Calculated properties

Vac(Pb) (q = 0) in a sheet of lead(II) oxide (PbO) (O-rich case, periodic cell with 36 atoms) was studied in PBE, where its defect formation enthalpy ΔHf equals 1.99 eV.
HgCd4MgS6 (Cm) was studied in PBEsol, where its V/N equals 24.5 Å^3/atom.
Vac(Ga) (q = 0) (site 1 of 2) in Ga2In2S3Se (P3m1) (referenced to the elemental phases, 32 atoms per supercell, biaxial ε∥ = +1.5% in (0001)) was studied in PBE+D3(BJ), where its defect formation enthalpy ΔHf equals 2.97 eV.
Zn4SeS3 (P-43m) was studied in MACE-MPA-0 (machine-learned potential), where its formation energy equals -0.78 eV/atom.